When SiH4 adsorbed on Mo(110), with half a layer of O in threefold hollows (2×1) (coverage 0.89 per nm², intact) is calculated with r2SCAN+rVV10 (remark: at best metastable, as a reacted form is lower in r2SCAN+rVV10), the shortest bond from adsorbate H to surface Mo is 1.98 angstrom and the largest change in silicon-hydrogen bond length on adsorption is 0.069 angstrom.